compound	symmetry	case	functional	result
Cd$_3$SSe$_2$	No. 164	-	PET-MAD-S 1.6 (machine-learned potential)	average volume per atom 22.0 A^3/atom
Li2NbAsO6	R3	+3% uniaxial strain along [0001], other dimensions held	PBEsol	average nearest-neighbor distance 1.910 Å; shortest Nb–neighbor distance in the first coordination shell 1.917 Å; maximum first-shell Nb–neighbour separation r$_{max}$ 2.079 Å